{"compound": "rhombohedral gallium aluminum indium oxide (Ga2AlInO6)", "space_group": "R3, no. 146", "method": "DFT (r2SCAN)", "calculated VBM–CBM gap [eV]": 3.06}
{"compound": "rhombohedral mercury gallium aluminum oxide (HgGaAlO4)", "space_group": "R3m, no. 160", "system": "(11-20) face, film 7.8 angstroms in thickness", "method": "DFT-LDA", "remark": "doubtful: it includes the strain energy of another functional's geometry", "E_surf [J/m²]": 1.03}
{"compound": "Zn2SeTe", "space_group": "P-4m2", "method": "DFT (PBEsol)", "lattice parameter a [Å]": 4.147, "lattice parameter c [Å]": 5.840}
{"compound": "SrCd2Sb2", "space_group": "P-3m1", "system": "(11-20) surface, 4.7 Å film", "method": "DFT (PBEsol)", "E_surf [J/m²]": 0.49}
{"compound": "half-Heusler YNiBi", "space_group": "F-43m", "system": "(110) surface, 13.5 Å film", "method": "DFT (PBEsol)", "nearest-neighbor distance averaged over all atoms [Å]": 2.693, "film thickness (nucleus to nucleus) [Å]": 11.63, "smallest interatomic separation [Å]": 2.548}
{"compound": "orthorhombic lanthanum gallium aluminum arsenide (La2GaAl2As)", "space_group": "Imm2, no. 44", "system": "(0 1 0) face, film 4.3 angstroms in thickness", "method": "MACE-MPA-0 (machine-learned potential)", "E_surf [J/m²]": 0.85}
{"compound": "trigonal In6P3SbAs2(10-10)", "space_group": "P31m, no. 157", "system": "film 12.8 angstroms in thickness", "method": "PBE+D3(BJ)", "VBM depth below vacuum [eV]": 4.82}
{"compound": "alpha-SrSi2(0 0 1)", "system": "film 4.9 angstroms in thickness", "method": "DFT (r2SCAN)", "E_surf [J/m²]": 0.90}